First-principles data

Within r2SCAN+rVV10, vacancy-compensated Gd-doped HfO2 in the antipolar Pbca structure, 6.25% Gd on cation sites, 1.56% V_O on O sites (in-plane cell vectors of the polar phase's (001) plane scaled by -2% biaxial strain, own orientation of lowest energy, one special quasi-random Hf30Gd2O63 cell) is found to have an effective coordination number (ECN) of Gd of 6.9, a mean bond length of gadolinium atoms of 2.315 Å, an effective coordination number (ECN) of Hf of 6.6, a mean bond length of hafnium atoms of 2.127 Å, an effective coordination number (ECN) of O of 3.4 and a mean bond length of oxygen atoms of 2.131 Å.